{"compound": "GaZnTiMg", "space_group": "Pmmm", "method": "DFT (PBEsol)", "enthalpy of formation [eV per atom]": -0.3}
{"compound": "MgCs₂C₂O₆", "space_group": "R3̄m", "method": "r2SCAN meta-GGA", "remark": "doubtful: it relaxed to a cell whose proportions differ from the given one's by over 8%", "enthalpy of formation [eV per atom]": -2.0}